Computed values

Zn₃Mo₂O₉ in P2₁/m | r2SCAN | surface oxygen vacancy formation energy 3.98 eV